Simulation summary

Q: What does LDA give for Na2Sb2SeS3 [Pm]?
A: The calculated VBM–CBM gap is 0.85 eV.

Task: estimate the r2SCAN result for tetragonal B2Ir2Sn [I4/mmm, tetragonal].
Answer: calculated VBM–CBM gap 0.00 eV